Calculated properties

crystal & space group & case & functional & remark & result \\
\hline
rock-salt MgO & - & (Va$_\text{O}$ + Al$_\text{Mg}$) complex & HSE06 & at or just beyond a band edge in HSE06 & (+1/0) CTL above the VBM 6.63 eV; (+1/0) CTL below the CBM -0.09 eV \\
triclinic SrSc$_2$Se$_4$O$_{12}$ & P$\bar{1}$, No. 2 & Cl$_\text{O}$ center, atomic position 2i: 0.15, 0.65, 0.9 & HSE06 & - & (+1/0) CTL above the VBM 2.85 eV; (+1/0) CTL below the CBM 2.78 eV; (0/−1) CTL above the VBM 3.24 eV; (0/−1) CTL below the CBM 2.38 eV \\
SrAl4O7 & C2/c & interstitial O & HSE06 & further charges may be stable & (0/−1) CTL above the VBM 2.46 eV; (0/−1) CTL below the CBM 3.09 eV; (−1/−2) CTL above the VBM 2.70 eV; (−1/−2) CTL below the CBM 2.85 eV \\
haidingerite (CaHAsO$_4$·H$_2$O) & - & Si$_\text{As}$ center & HSE06 & - & (0/−1) CTL above the VBM 1.45 eV; (0/−1) CTL below the CBM 4.83 eV \\
hexagonal NbKS$_2$ & P6$_3$/mmc, No. 194 & Cl$_\text{S}$ center & DD-RSH-CAM & - & (+1/0) CTL above the VBM 0.84 eV; (+1/0) CTL below the CBM 0.53 eV \\
cubic ZrBaO$_3$ & Pm$\bar{3}$m, No. 221 & Al$_\text{Zr}$ center & r2SCAN with HSE06 band edges & further charges may be stable & (0/−1) CTL above the VBM 0.91 eV; (0/−1) CTL below the CBM 3.78 eV \\
monoclinic PmPr$_2$Cs$_3$S$_6$ & C2/m, No. 12 & Va$_\text{S}$ center, atomic position 4i: 0.23, 0, 0.69 & HSE06 & further charges may be stable; 4f levels left out & (+2/+1) CTL above the VBM 2.18 eV; (+2/+1) CTL below the CBM 0.83 eV \\
monoclinic In$_6$Se$_7$ & P2$_1$/m, No. 11 & Br$_\text{Se}$ center, 2e Wyckoff site, (x, y, z) = (0.83, 0.25, 0.97) & r2SCAN+rVV10 with HSE06 band edges & further charges may be stable & (+1/0) CTL above the VBM 0.30 eV; (+1/0) CTL below the CBM 0.00 eV \\